{"compound": "α-manganese sulphate", "system": "-3.6% biaxial strain in the (001) plane", "method": "PBEsol", "lowest Γ-point phonon frequency excluding acoustic modes (imaginary reported as negative) [cm^-1]": -26.65}
{"compound": "La-Ag compound LaAg5", "space_group": "F-43m", "method": "PBEsol", "lowest Γ-point phonon frequency excluding acoustic modes (imaginary reported as negative) [cm^-1]": 56.52}
{"compound": "cesium chromium telluride (CsCrTe2)", "space_group": "R3m", "method": "LDA", "lowest Γ-point phonon frequency excluding acoustic modes (imaginary reported as negative) [cm^-1]": 59.74}
{"compound": "Fe-Co-Ni compound Fe5Co4Ni", "space_group": "P4/m", "method": "MACE-MPA-0 (machine-learned potential)", "lowest Γ-point phonon frequency excluding acoustic modes (imaginary reported as negative) [cm^-1]": 123.8}
{"compound": "MgCoPb", "space_group": "P4/nmm", "method": "PET-OMat-S (machine-learned potential)", "lowest Γ-point phonon frequency excluding acoustic modes (imaginary reported as negative) [cm^-1]": 66.12}
{"compound": "C6H9FO4", "space_group": "P212121", "system": "at 2 GPa", "method": "PET-MAD-S 1.6+D3(BJ) (machine-learned potential)", "lowest Γ-point phonon frequency excluding acoustic modes (imaginary reported as negative) [cm^-1]": 55.06}
{"compound": "RuPtP", "space_group": "F-43m", "method": "PET-OMAD-S (machine-learned potential)", "lowest Γ-point phonon frequency excluding acoustic modes (imaginary reported as negative) [cm^-1]": 214.1}
{"compound": "Fe-Pt-Mn-Ni compound Fe2Pt2MnNi2", "space_group": "C2/m", "method": "PET-OMat-S (machine-learned potential)", "lowest Γ-point phonon frequency excluding acoustic modes (imaginary reported as negative) [cm^-1]": 110.4}
{"compound": "SrCaPd2Al4Si2", "space_group": "C2", "method": "PET-OMAD-S (machine-learned potential)", "lowest Γ-point phonon frequency excluding acoustic modes (imaginary reported as negative) [cm^-1]": 74.73}
{"compound": "C14H9I", "space_group": "Pnma", "method": "PET-OMAD-S+D3(BJ) (machine-learned potential)", "lowest Γ-point phonon frequency excluding acoustic modes (imaginary reported as negative) [cm^-1]": 17.99}
{"compound": "Zr3Ni", "space_group": "Pm-3n", "method": "EAM (force field)", "lowest Γ-point phonon frequency excluding acoustic modes (imaginary reported as negative) [cm^-1]": 29.95}
{"compound": "Al2NP", "space_group": "R3m", "method": "PET-MAD-S 1.6+D3(BJ) (machine-learned potential)", "lowest Γ-point phonon frequency excluding acoustic modes (imaginary reported as negative) [cm^-1]": 165.9}
{"compound": "strontium silver silicide (SrAg6Si2)", "space_group": "P4/mmm", "method": "PET-OMAD-S (machine-learned potential)", "lowest Γ-point phonon frequency excluding acoustic modes (imaginary reported as negative) [cm^-1]": 66.22}
{"compound": "Mg4AuCu2Ga", "space_group": "R-3m", "method": "MACE-MPA-0 (machine-learned potential)", "lowest Γ-point phonon frequency excluding acoustic modes (imaginary reported as negative) [cm^-1]": 54.39}
{"compound": "Zr-Ta-Cu compound Zr2TaCu3", "space_group": "P4/mmm", "method": "PBEsol", "lowest Γ-point phonon frequency excluding acoustic modes (imaginary reported as negative) [cm^-1]": 77.53}
{"compound": "inverse perovskite La3InN", "system": "+1.5% biaxial strain in the (001) plane", "method": "AM05", "lowest Γ-point phonon frequency excluding acoustic modes (imaginary reported as negative) [cm^-1]": 82.18}
{"compound": "Fe5Sn", "space_group": "Cmmm", "method": "PET-OMat-S (machine-learned potential)", "lowest Γ-point phonon frequency excluding acoustic modes (imaginary reported as negative) [cm^-1]": 94.08}
{"compound": "La-Hg-Zn compound LaHg2Zn", "space_group": "Fm-3m", "method": "PBEsol", "lowest Γ-point phonon frequency excluding acoustic modes (imaginary reported as negative) [cm^-1]": 71.59}
{"compound": "C28H16S2", "space_group": "P21/c", "system": "at 4.5 GPa", "method": "r²SCAN+D3(BJ)", "lowest Γ-point phonon frequency excluding acoustic modes (imaginary reported as negative) [cm^-1]": 34.25}
{"compound": "Pd-Au-Sn compound PdAu6Sn", "space_group": "I4/mmm", "method": "HSE06", "lowest Γ-point phonon frequency excluding acoustic modes (imaginary reported as negative) [cm^-1]": 47.83}
{"compound": "Ni-Au-In compound Ni2AuIn4", "space_group": "R-3m", "method": "SevenNet-0 (machine-learned potential)", "lowest Γ-point phonon frequency excluding acoustic modes (imaginary reported as negative) [cm^-1]": 54.12}
{"compound": "C12H8AgN5O3", "space_group": "C2", "method": "r²SCAN+D3(BJ)", "lowest Γ-point phonon frequency excluding acoustic modes (imaginary reported as negative) [cm^-1]": 19.22}
{"compound": "mercury zinc sulfide (Hg3ZnS4)", "space_group": "Amm2", "method": "PET-MAD-S 1.6 (machine-learned potential)", "lowest Γ-point phonon frequency excluding acoustic modes (imaginary reported as negative) [cm^-1]": 11.82}
{"compound": "Cr-Fe-Ni compound Cr6FeNi5", "space_group": "Immm", "method": "PET-OMat-S (machine-learned potential)", "lowest Γ-point phonon frequency excluding acoustic modes (imaginary reported as negative) [cm^-1]": -58.40}
{"compound": "Np-Al compound NpAl3", "space_group": "Pm-3m", "system": "+4.5% uniaxial strain along [110], other dimensions held", "method": "PBEsol", "remark": "not the ground state", "lowest Γ-point phonon frequency excluding acoustic modes (imaginary reported as negative) [cm^-1]": 158.3}
{"compound": "Fe-Pt-Zn compound FePt4Zn", "space_group": "P4/mmm", "method": "LDA", "lowest Γ-point phonon frequency excluding acoustic modes (imaginary reported as negative) [cm^-1]": 61.15}
{"compound": "KIn3I4", "space_group": "Cmmm", "method": "PBEsol", "lowest Γ-point phonon frequency excluding acoustic modes (imaginary reported as negative) [cm^-1]": 17.90}
{"compound": "C26H28N4O2", "space_group": "P21/c", "system": "at 0.5 GPa", "method": "PET-OMat-S+D3(BJ) (machine-learned potential)", "lowest Γ-point phonon frequency excluding acoustic modes (imaginary reported as negative) [cm^-1]": 42.20}
{"compound": "lutetium iron gallium carbide (Lu2FeGaC)", "space_group": "P4/mmm", "method": "PET-OMat-S (machine-learned potential)", "lowest Γ-point phonon frequency excluding acoustic modes (imaginary reported as negative) [cm^-1]": 58.74}
{"compound": "C20H8Cl4N2", "space_group": "P21/c", "system": "at 3 GPa", "method": "rVV10", "lowest Γ-point phonon frequency excluding acoustic modes (imaginary reported as negative) [cm^-1]": 34.57}
{"compound": "C7H6As2", "space_group": "P21", "method": "rVV10", "lowest Γ-point phonon frequency excluding acoustic modes (imaginary reported as negative) [cm^-1]": 30.84}
{"compound": "Ga5NP2As2", "space_group": "R3m", "method": "PET-OMAD-S (machine-learned potential)", "lowest Γ-point phonon frequency excluding acoustic modes (imaginary reported as negative) [cm^-1]": 43.75}